DFT results

DyOsB4 (Pbam) / DFT-r2SCAN / reflectance trough wavelength 700 nm / reflectance at the dip minimum 37 %
CaEuV2O6 (Pmn21) / r2SCAN+U / calculated electronic band gap 0.00 eV